- wurtzite zinc oxide, Va_{Zn}–Mg_{Zn} complex, charge -1, spin 1/2, about Cs symmetry, nucleus: Zn with 4 O at 1.93 to 2.00 Å, 2.0 Å from the atom with the most spin, mean of 2 alike: r2SCAN on HSE06 geometries (remark: the isotropic part lacks core polarization) ⁶⁷Zn Fermi contact parameter a -17.7 MHz, axial hyperfine parameter b(⁶⁷Zn) (where A∥ = a + 2b) -1.89 MHz